Simulation summary

We ran DFT (r2SCAN) on MgOs2O6 (space group Pbcn) and found that its total magnetic moment per atom is 0.00 μ_B/atom.
When ordered Mg0.6Cd0.4O (space group No. 11) is calculated with DFT (r2SCAN), the calculated minimum direct band gap is 0.12 eV.
When CuAsF5 (space group P21) is calculated with r2SCAN+rVV10, the heat of formation is -2.10 eV atom⁻¹.
When Fe2Pd (space group I4/mmm) is calculated with DFT (r2SCAN), the V/N is 13.2 Å³/atom.
When Ta4Pt5Ge5 (space group No. 9) is calculated with DFT (r2SCAN), the heat of formation is -0.53 eV atom⁻¹.
We ran DFT (r2SCAN) on MgBe8P6 (space group No. 166) and found that its ρ is 2.29 g/cc, its formation energy ΔEcp relative to the most competing phases is 76 meV atom⁻¹, its crystal binding energy relative to isolated atoms is 3.83 eV atom⁻¹ and its density of states at the Fermi energy is 0.14 per eV per atom.
When Cu2Ni3S4 (space group P-1) is calculated with r2SCAN+rVV10, the V/N is 15.3 Å³/atom.
When Ta15MnC16 (space group No. 229) is calculated with DFT (r2SCAN), the site magnetic moment (max.) is 3.42 μB, the saturation magnetization is 0.00 T, the Fermi-level spin polarization magnitude is 0.00 % and the magnetic energy difference ΔE = E_other − EFM (lowest-energy other order) is -14 meV per magnetic atom.
When CaLaNi10 (space group No. 191) is calculated with DFT (r2SCAN), the ρ is 7.74 g/cc, the formation energy ΔEcp relative to the most competing phases is -3 meV atom⁻¹, the crystal binding energy relative to isolated atoms is 4.54 eV atom⁻¹ and the density of states at the Fermi energy is 0.76 per eV per atom.
When YCu3O3 (space group No. 52) is calculated with DFT (r2SCAN), the V/N is 13.4 Å³/atom.
When Nb2VTe4 (space group P21/m) (double counting: fixed, bands: r2scan, kelvin: 600) is calculated with r2SCAN+DMFT at 600 K with a fixed double counting, the proportion of states on the magnetic ions at the poorer edge of the DMFT band gap, defined as 0 if the gap is absent or set by a broad band is 0.00 %.
We ran DFT (r2SCAN) on tetragonal tungsten bronze Sr3Nb5O15(001) and found that its surface energy σ is 1.13 J m-2.